DFT results

crystal, space group, functional, remark, result
monoclinic FeMoF6, "P2/c, No. 13", r²SCAN+U, -, bulk modulus B0 28 GPa
monoclinic LaAgSb2O5, "Pc, No. 7", r²SCAN+rVV10, -, density ρ 6.52 g cm⁻³; ΔE vs. competing phases 168 meV per atom; E_coh 4.90 eV per atom
rhombohedral WFe3Ge4, "R3, No. 146", r²SCAN+rVV10, -, net spin moment 0.86 μ_B/atom
triclinic LaMn3AlN4, "P-1, No. 2", r2SCAN, -, density ρ 5.85 g cm⁻³; ΔE vs. competing phases 50 meV per atom; E_coh 5.03 eV per atom
V5Re5O24, C2, HSE06, -, cell volume per atom 16.4 Å³/atom
monoclinic AsSe2, "P21, No. 4", r²SCAN+rVV10, -, density ρ 5.10 g cm⁻³; ΔE vs. competing phases 21 meV per atom; E_coh 2.91 eV per atom
Nb2Cr2C3, R-3m, r2SCAN, -, E_f -0.36 eV per atom
tetragonal HfInPo, "P4/nmm, No. 129", r²SCAN+rVV10, -, E_f -0.21 eV per atom
orthorhombic Sc2RhO5, "Pmn21, No. 31", r2SCAN, the magnetic order is undecided, site magnetic moment (max.) 0.43 μB; net magnetization 0.02 T; magnitude of the spin polarization at the Fermi level 13 %; ferromagnetic stabilization energy relative to the lowest competing magnetic order -1 meV per magnetic atom
rhombohedral Mg3Be4As4Se, "R-3m, No. 166", r²SCAN+rVV10, -, cell volume per atom 16.5 Å³/atom
tetragonal Hf3Ti2Co2Pd13, "P4/mmm, No. 123", r2SCAN, the magnetic order is undecided, site magnetic moment (max.) 1.37 μB
NiB8, C2/m, r2SCAN, -, E_f 0.03 eV per atom